- monoclinic gallia, pair made of a Hf atom occupying a Ga lattice site and a Li atom occupying a Ga lattice site, charge 0, spin 1/2, on the Ga site with 6 O at a mean 2.00 Å and the Ga site with 6 O at a mean 2.00 Å, about C1 symmetry, nucleus: Ga with 4 O at 1.81 to 1.90 Å, 1.9 Å from the atom with the most spin: DD-PBE0 on HSE06 geometries C_Q(⁶⁹Ga) 24.2 MHz, local spin population from Voronoi analysis -0.005 electrons
- reaction Co(acac)2* → Co(CH3C(O)CHC(CH2)O)(acac)* + H* on Co/Si-terminated CoSi(100) precovered with 3.8 I per nm², 1.56 nm² cell, acac: acetylacetonate: harmonic transition-state theory on RPBE//rev-vdW-DF2 (remark: a pose with a barely broken bond is lower; an adsorbed state may be short-lived; the barrier may be too high, as the path starts above the reactants' lowest state; the search may have missed a lower arrangement of the layer; may be too fast, as any rise to the separated fragments isn't counted; the reactant is unbound in this method, so this means little) lg(k_fwd/s⁻¹) at 200 °C -8.9, lg(k_fwd/s⁻¹) at 300 °C -5.3, lg(k_fwd/s⁻¹) at 400 °C -2.7
- clean monoclinic HfO2(001), ordered monolayer of the carboxylic acid C7HF5O2 (R-COOH → RCOO* + H*, R = pentafluorophenyl, H* on a surface anion), 3.79 molecules per nm², 2 per cell: rev-vdW-DF2 (remark: not checked against measurements; the surface may rebuild to a lower form; includes a rearrangement of the surface) per-molecule reaction energy ΔE_r (from the uncoated surface and gaseous reactant, ΔE_r < 0 favorable) -2.80 eV, reaction energy per unit area relative to the uncoated surface and gas-phase molecules (negative = favorable) -10.6 eV/nm²
- GaN(0001) with three OH and one H2O per four outermost Ga atoms, one on each, Si atom (in SiH3; bonded to 3 H, and to O of the surface) of the adsorbed product of the step O-H* + SiH3(NiPr2) → O-SiH3* + HNiPr2, coverage 0.95 per nm²: r2SCAN+rVV10 (remark: the slab has an unscreened polarization field; the surface is metastable, as it has a lower form; the product may have lower forms) shortest Si–H bond length 1.48 Å, maximum Si–H bond length 1.50 Å, bond length between adsorbate Si and surface O 1.61 Å, vertical distance above the highest heavy atom of the adsorbate-free surface 1.5 Å
- hydroxylated hexagonal La2O3(0001), with 10.0 OH per nm², surface O atom (bonded to 2 H and La; donating an H bond to O; 0.1 Å above the adsorbate-free surface's top heavy atom) beside intact adsorbed acetylacetone (enol), coverage 0.83 per nm²: PBEsol ΔSCF on r2SCAN+rVV10 geometries (remark: its lab check passed, but had no case like this; one of several forms of this termination; the surface is metastable, as it has a lower form; at best metastable, as a reacted form is lower; a bond of the surface opens; a little less sure, as it converged slowly) BE(O 1s) relative to E_vac of the surface prior to adsorption (single-line experimental calibration) 536.82 eV
- H-terminated AlN(0001) apart from the reaction site, reaction InCH3(g) + NH2* → NH(InH(CH3))* (insertion in a surface bond) at a surface Al atom, H on three top atoms in four, a neighbouring Al bears H, 1.00 nm² cell: transition-state theory on r2SCAN+rVV10 (remark: not checked against measurements; a higher saddle may lie on the way; a lower path may exist; the path was followed in a higher electronic state; the surface rearranged as it relaxed) log₁₀ of the rate of crossing the barrier from the gas, per free site, in s⁻¹, at p = 1 Torr and T = 1100 °C 1.1, log₁₀ of the rate of crossing the barrier from the gas, per free site, in s⁻¹, at p = 1 Torr and T = 1350 °C 1.4, log₁₀ of the rate of crossing the barrier from the gas, per free site, in s⁻¹, at p = 1 Torr and T = 1600 °C 1.7, log10(k/s⁻¹) from the adsorbed state at 1100 °C 2.7, log10(k/s⁻¹) from the adsorbed state at 1350 °C 4.3, log10(k/s⁻¹) from the adsorbed state at 1600 °C 5.5
- a free-standing (011) film of 6 cation layers cut from polar orthorhombic (Pca21) ZrO2, polar axis c, with 3 H2O taken up on each face and 1 × (H⁺ taken off on the positive face and H⁺ added on the negative face) per 38 Å² cell: HSE06 on r2SCAN+rVV10 geometries (remark: not checked against measurements; the bare film is only metastable; some molecules are loosely bound and turn easily; sensitive to the arrangement of H) change in ionization potential relative to the bare film (from the bulk VBM, averaged over both surfaces) 0.00 eV
- H2 adsorbed on Ru(0001) precovered with 2.9 CH2CHCH2 per nm², 1.02 nm² cell: rev-vdW-DF2 d_min(H–Ru), adsorbate H to surface Ru 1.72 Å, length of the H–H bond in the adsorbed state 0.94 Å
- (0001)-oriented α-Al2O3 with a hydroxylated surface (15.3 bridging OH sites/nm²), band of the bend of CH bonded to two C and Ru (mixed with the bend of OH bonded to two Al; the 5th highest in wavenumber of 5 such; 6 modes per cell) at the reacting site after the step O-H* + RuCp2 → O-Ru(C5H5)* + CpH, 1.4 nm² cell: DFT-PBEsol (remark: such values missed their lab check in r2SCAN+rVV10; the product may have lower forms) intensity-weighted centroid of the harmonic frequencies 792 cm^-1
- dimerized Si(100) (2×1) carrying 1.7 Br atoms/nm² on former H sites of an adlayer of one H per dimer atom, recoil ejection of SiBr from the surface, kick along the outward normal to the group SiBr as a whole, which has 3 Si-Si bonds to the surface and whose Si lies 2.08 Å below the highest atom, 1.18 nm² cell at 0 K, one trajectory after a recoil of 19.06 eV: r2SCAN molecular dynamics rise in potential energy 9.02 fs into the simulation 0.93 eV, rise in potential energy 18.4 fs into the simulation 2.66 eV, rise in potential energy 28.02 fs into the simulation 4.39 eV, rise in potential energy 37.97 fs into the simulation 5.57 eV, rise in potential energy 50.03 fs into the simulation 6.61 eV, rise in potential energy 60.82 fs into the simulation 7.48 eV
- single Re atom on free-standing monolayer 1H-MoSe2 with one Se of the top layer substituted by O, where it lands from below: r2SCAN+rVV10 electrons lost by Re according to Bader charge analysis 0.49 e, Re magnetic moment (Hirshfeld) 0.40 Bohr magnetons, total magnetic moment 1 Bohr magnetons, minimum Re–Mo distance 2.21 Å, minimum Re–Se distance 2.35 Å
- α-quartz SiO2(10-10) with 7.6 vicinal silanols per nm², etch step (*O)2SiF2 + HF(g) → (*O)SiF3 + *OH (HF breaking the Si-O back bond; once the site has reacted with 1 HF), 1.31 nm² cell: HSE06-D3(BJ)//r2SCAN+rVV10 with a ωB97M-V cluster correction (remark: not checked against measurements) binding energy of the reactant to the surface (negative if bound) -0.71 eV, E_rxn (product minus isolated reactants) -0.27 eV
- aluminium antimonide (AlSb) (F-43m), Ge_Al at the Sb core of the 90° Shockley partial dislocation, Burgers vector 1/6⟨112⟩, line along ⟨110⟩, glide plane (111), core structure: glide set, with the double-period reconstruction, one defect per 17.5 Å of line: DFT-r2SCAN (remark: this method missed its lab check in Si; includes the potential of a charged line, which depends on the cell) dislocation binding energy with the Fermi level at the middle of the band gap, positive if attractive, defect charge +1 in the bulk and -2 at the dislocation core 0.95 eV, defect–dislocation interaction energy at defect charge q = +1, with attraction counted as positive -0.03 eV, defect–dislocation interaction energy at defect charge q = -1, with attraction counted as positive 1.52 eV
- amorphous LaAlO3, reaction La-O + CH3OH → La-OCH3 + H-O of one molecule with one La-O bond, at one 2.33 Å bond picked as typical, with the attacked La bonded to 7 O, and the leaving O to 1 Al and 2 La at angles of 98° and 131° to the bond: r2SCAN+rVV10 (remark: a learned potential made the glass; other bonds change too; the attacked bond doesn't fully break; includes a lasting rearrangement of the glass) zero-point energy correction to the reaction energy (relative to the free gas and the empty glass) 0.10 eV
- cubic gallium(III) phosphide, Tc atom occupying a Ga lattice site, charge -1, spin 1/2, about C3v symmetry, nucleus: P with 4 Ga at 2.35 to 2.36 Å, 5.88 Å from the atom with the most spin, mean of 3 alike: PBEsol on HSE06 geometries local spin population from Voronoi analysis 0.011 electrons
- clean TiN(100) surface, C atom (bonded to O and Co, and to Ti of the surface; one of 2 alike) of intact adsorbed CoCp(CO)2, coverage 0.86 per nm²: PBEsol ΔSCF on r2SCAN+rVV10 geometries (remark: not checked against measurements; partly dissociated, with a bond stretched by over 18%) vacuum-referenced C 1s binding-energy shift ΔE_b (adsorbate-free work function φ added) from C attached to O and Co in gaseous (η⁵-C₅H₅)Co(CO)₂ -3.90 eV
- conversion of surface-bound CH3OH to surface-bound CH2OH and one H adatom on Rh(111) with acac preadsorbed at an areal density of 1.9 nm⁻², 1.57 nm² cell, acac: acetylacetonate: r2SCAN+rVV10//rev-vdW-DF2 (remark: not checked against measurements; the slab's lower magnetic state isn't used) reaction energy relative to isolated adsorbed species, without coadsorbate interactions 0.13 eV
- amorphous indium gallium zinc oxide with an atomic ratio of In:Ga:Zn = 5:1:6, Zn atom (bonded to 4 O at 2.00 to 2.07 Å), defect-free, quenched sample 5: r2SCAN with semicore states (remark: such values missed their lab check; a learned potential made the glass) ⁶⁷Zn quadrupolar coupling constant C_Q 33.6 MHz
- rhombohedral aluminum trifluoride, Ca atom occupying an Al lattice site: DD-RSH-CAM (remark: the host's gap may be too wide; this method missed its lab check) (-/0) CTL above the VBM 4.55 eV, (-/0) CTL below the CBM 10.97 eV
- hafnon (hafnium orthosilicate), Bi atom occupying a Hf lattice site, charge -1, atom: O with 1 Si at 1.60 Å, 1 Hf at 2.15 Å and 1 Bi at 2.28 Å, 2.3 Å from the defect: HSE06 ΔSCF on r2SCAN geometries (remark: such values missed their lab check) binding-energy shift of the O 1s photoemission peak from its position in the defect-free material -0.76 eV
- Hf diffusion along the coincidence interface of Cu(111) with bcc Ta(110), matched at 14:10 surface cells, rotated by 10.2°, Ta strained by 3.1% and -2.7%: RPBE (remark: the same calculation in r2SCAN missed its lab check; an idealized interface) activation energy Q for diffusion parallel to [-101], incl. any defect formation 1.48 eV, activation energy Q for diffusion parallel to [1-21], incl. any defect formation 1.48 eV, change in diffusion activation energy from bulk to boundary (direction of lowest activation energy) 0.03 eV, activation energy in the easiest direction minus the bulk value, plus the segregation energy -0.35 eV
- amorphous In-Ga oxide (In:Ga = 1:5), O atom (bonded to 3 Ga; 2.77 Å from the defect) at an O vacancy (charge 0; the missing O was bonded to 4 Ga; nearest metals Ga at 1.9 Å, Ga at 1.9 Å, Ga at 2.4 Å, Ga at 2.8 Å and Ga at 3.1 Å): DFT-r2SCAN (remark: not checked against measurements; a learned potential made the glass; includes a lasting rearrangement of the glass; with the core hole its sign may differ) initial-state oxygen 1s core-electron binding energy minus its mean value in the film without defects 0.11 eV, ΔE_B(O 1s, initial state) with respect to the same site in the defect-free cell -0.23 eV
- cubic boron monoarsenide (F-43m), As antisite on the B site, net spin 0 μB at charge +2 and 1 μB at charge +1: HISS (remark: such values missed their lab check) Franck–Condon relaxation energy in charge state +2 after a vertical transition from charge state +1 0.08 eV, Huang–Rhys factor in charge state +2, starting from the geometry of charge state +1 2.4, effective phonon frequency ħΩ for charge state +2 in the +2/+1 configuration coordinate diagram 34 meV, Franck–Condon relaxation energy in charge state +1 after a vertical transition from charge state +2 0.08 eV, Huang–Rhys factor in charge state +1, starting from the geometry of charge state +2 2.5, effective phonon frequency ħΩ for charge state +1 in the +2/+1 configuration coordinate diagram 32 meV
- the reaction Hf(HN(CH3)2)(N(CH3)2)2(NH2)(Cp)* → Hf(N(CH3)2)2(NH2)(Cp)* + HN(CH3)2* on Hf/N-terminated HfN(100): harmonic transition-state theory on RPBE//rev-vdW-DF2 (remark: only an estimate, as no saddle converged) lg(k_fwd/s⁻¹) at 200 °C 13.0, lg(k_fwd/s⁻¹) at 300 °C 13.1, lg(k_fwd/s⁻¹) at 400 °C 13.1, common logarithm of the rate constant of the back reaction in s⁻¹ per site, at 300 °C and unit coverages 4.9